{"compound": "ordered MoS0.5Se0.5Te", "space_group": "No. 156", "method": "rVV10", "G_VRH [GPa]": 29.35, "VRH Young's modulus [GPa]": 72.71, "C11 [GPa]": 141.8, "C12 [GPa]": 34.87, "C13 [GPa]": 14.78, "C33 [GPa]": 55.16}
{"compound": "Mn7Pt", "space_group": "P4/mmm", "method": "SevenNet-0 (machine-learned potential)", "remark": "not the ground state", "G_VRH [GPa]": 47.29, "VRH Young's modulus [GPa]": 130.1, "C11 [GPa]": 211.3, "C12 [GPa]": 169.7, "C13 [GPa]": 165.2, "C33 [GPa]": 170.8}
{"compound": "LiMnN", "space_group": "Pmn21", "method": "SevenNet-0 (machine-learned potential)", "remark": "doubtful: it relaxed to a cell whose proportions differ from the given one's by over 8%", "G_VRH [GPa]": 35.39, "VRH Young's modulus [GPa]": 94.54, "ν (Hill average)": 0.336, "polycrystalline P-wave velocity [km s⁻¹]": 5.711, "S-wave velocity of the polycrystalline material [km s⁻¹]": 2.841, "Θ_D (elastic) [K]": 446.9}
{"compound": "rubidium calcium magnesium antimonide Rb2CaMgSb2", "space_group": "No. 115", "method": "DFT (r2SCAN)", "G_VRH [GPa]": 12.13, "VRH Young's modulus [GPa]": 30.65, "C11 [GPa]": 45.05, "C12 [GPa]": 9.57, "C13 [GPa]": 13.29}
{"compound": "NbMoCo8Al2", "space_group": "P3m1", "method": "SevenNet-l3i5 (machine-learned potential)", "G_VRH [GPa]": 52.71, "VRH Young's modulus [GPa]": 144.1, "C11 [GPa]": 286.1, "C12 [GPa]": 139.1, "C13 [GPa]": 127.2, "C33 [GPa]": 272.9}
{"compound": "intermetallic GdMnTiSn2", "space_group": "No. 119", "method": "MACE-MPA-0 (machine-learned potential)", "remark": "not the ground state", "G_VRH [GPa]": 28.14, "VRH Young's modulus [GPa]": 74.46, "C11 [GPa]": 82.16, "C12 [GPa]": 64.61, "C13 [GPa]": 51.51, "C33 [GPa]": 141.2}
{"compound": "FeCo2InN", "space_group": "P4/mmm", "method": "DFT (r2SCAN)", "remark": "doubtful", "G_VRH [GPa]": 93.66, "VRH Young's modulus [GPa]": 243.3, "C11 [GPa]": 324.6, "C12 [GPa]": 146.1, "C13 [GPa]": 119.7, "C33 [GPa]": 398.2}
{"compound": "KB2AsO6", "space_group": "No. 148", "method": "DFT (PBEsol)", "G_VRH [GPa]": 44.49, "VRH Young's modulus [GPa]": 110.5, "C11 [GPa]": 231.7, "C12 [GPa]": 37.60, "C13 [GPa]": 35.57}
{"compound": "BaSi4O9", "space_group": "P-6c2", "method": "DFT (PBEsol)", "G_VRH [GPa]": 75.93, "VRH Young's modulus [GPa]": 192.9, "C11 [GPa]": 230.1, "C12 [GPa]": 74.74, "C13 [GPa]": 92.56}
{"compound": "C14H24Pb2", "space_group": "No. 12", "method": "PET-MAD-S 1.6+D3(BJ) (machine-learned potential)", "G_VRH [GPa]": 3.98, "VRH Young's modulus [GPa]": 10.46, "ν (Hill average)": 0.314}
{"compound": "rock-salt LaN", "space_group": "Fm-3m", "method": "DFT (PBEsol)", "G_VRH [GPa]": 69.23, "VRH Young's modulus [GPa]": 176.2, "C11 [GPa]": 219.9, "C12 [GPa]": 83.98, "C44 [GPa]": 70.10, "ν (Hill average)": 0.273}
{"compound": "Ag2HgSiSeTe3", "space_group": "No. 8", "method": "MACE-MPA-0+D3(BJ) (machine-learned potential)", "G_VRH [GPa]": 9.78, "VRH Young's modulus [GPa]": 27.23, "ν (Hill average)": 0.392, "polycrystalline P-wave velocity [km s⁻¹]": 2.946, "S-wave velocity of the polycrystalline material [km s⁻¹]": 1.240, "Θ_D (elastic) [K]": 135.0}
{"compound": "ruthenium germanide Ru5Ge", "space_group": "No. 65", "method": "PET-OMat-S (machine-learned potential)", "G_VRH [GPa]": 83.03, "VRH Young's modulus [GPa]": 223.6, "ν (Hill average)": 0.347, "polycrystalline P-wave velocity [km s⁻¹]": 5.576, "S-wave velocity of the polycrystalline material [km s⁻¹]": 2.702, "Θ_D (elastic) [K]": 374.5}
{"compound": "CdHgSeTe", "space_group": "P3m1", "method": "Stillinger-Weber (force field)", "G_VRH [GPa]": 19.75, "VRH Young's modulus [GPa]": 51.95, "C11 [GPa]": 75.41, "C12 [GPa]": 33.93, "C13 [GPa]": 31.07, "C33 [GPa]": 78.47}
{"compound": "cesium barium cadmium selenide Cs2BaCd2Se4", "space_group": "No. 12", "method": "PET-OMat-S (machine-learned potential)", "G_VRH [GPa]": 9.52, "VRH Young's modulus [GPa]": 24.00, "ν (Hill average)": 0.260, "polycrystalline P-wave velocity [km s⁻¹]": 2.499, "S-wave velocity of the polycrystalline material [km s⁻¹]": 1.423, "Θ_D (elastic) [K]": 141.3}
{"compound": "Y2S2Se", "space_group": "Immm", "method": "DFT (PBEsol)", "G_VRH [GPa]": 26.24, "VRH Young's modulus [GPa]": 67.75, "Γ-point frequency of the computational cell's topmost phonon branch [cm-1]": 305.1, "ν (Hill average)": 0.291, "polycrystalline P-wave velocity [km s⁻¹]": 4.723, "S-wave velocity of the polycrystalline material [km s⁻¹]": 2.564}